First-principles data

rev-vdW-DF2 predicts that atomic I adsorbed on Al/Rh-terminated RhAl(110) precovered with 6.9 Cl per nm² (1.01 nm² cell) has a shortest I–Rh bond length between adsorbate and surface of 2.76 Å and a shortest I–Al bond length between adsorbate and surface of 2.78 Å.